Computed values

1. SiHOC(CF3)(CHC(CF3)(O))* → hfac* + SiH* on Ru(0001), hfac: hexafluoroacetylacetonate: RPBE//rev-vdW-DF2 (remark: not checked against measurements) reaction energy at infinite separation of the adsorbed species -0.14 eV